Computed values

[scalar-relativistic CCSD(T)] neutral Mg atom interacting with a neutral Ir atom in vacuum, lowest electronic state found, relative to the separated-atom limit (remark: not checked against measurements): pair potential V(r) at r = 0.8 Å = 272.5 eV
[r²SCAN] amorphous InGaZnO4 of low density (4.75 g/cm³), O atom (bonded to 3 In and 1 Zn; 2.64 Å from the defect) at an O vacancy holding one H (charge +1; as H on metal; the missing O was bonded to 3 In; nearest metals In at 2.0 Å, In at 2.2 Å, In at 2.3 Å, Ga at 3.2 Å and Zn at 3.6 Å) (remark: such values missed their lab check; a learned potential made the glass): NQCC C_Q for ¹⁷O = -1.89 MHz, asymmetry parameter of the nuclear quadrupole interaction = 0.87